Computed values

Within HSE06 on r²SCAN geometries, an O atom (neighbours Zn at 1.98 Å (which has 4 O), Ga at 2.13 Å (4 O), In at 2.17 Å (5 O), In at 2.25 Å (5 O); 2.69 Å from the defect) at an O vacancy (charge +1; the missing O was bonded to 2 Ga and 1 Zn; nearest metals Ga at 1.8 Å, Zn at 2.1 Å, Ga at 2.5 Å, In at 3.4 Å and In at 3.7 Å) in amorphous InGaZnO4 of low density (5.24 g/cm³) (remark: a learned potential made the glass; this form is never the stable one in HSE06) is found to have a net s spin on the atom (in its PAW sphere) of 0.008 electrons and a net p spin on the atom (in its PAW sphere) of 0.052 electrons.